Simulation summary

tetragonal WNi6Zn (space group P4/mmm), biaxially strained by +2% in the (001) plane
functional: r²SCAN
lattice constant a: 3.646 Å
lattice constant c: 6.890 Å
density: 10.90 g/cm³
mean distance to the nearest neighbour: 2.504 Å
shortest distance from Ni to its first shell of neighbours: 2.500 Å
longest distance from Ni to its first shell of neighbours: 2.578 Å

monoclinic SrCN2 (space group C2/m)
functional: HSE06
calculated band gap: 4.34 eV

GaGeO3 (space group P-31m), -2.4% uniaxial strain along [11-20]
functional: r²SCAN
energy relative to the unstrained cell: 5.233 meV/atom
uniaxial stress, positive in tension: -5.553 GPa

monoclinic BiAsTe (space group C2/m), at p = 1 GPa
functional: PBEsol+D3(BJ)
volume: 28.0 Å³ per atom